Simulation summary

With mTASK, we obtain for In$_{2}$Te$_{5}$ [C2/m, #12] a DOS near E$_{F}$ (about ±0.2 eV) of 0.339 states/eV per atom.

Calculations on HgPb$_{2}$SnS$_{4}$ [Cmmm, #65] with SCAN yield a DOS near E$_{F}$ (about ±0.2 eV) of 0.171 states/eV per atom.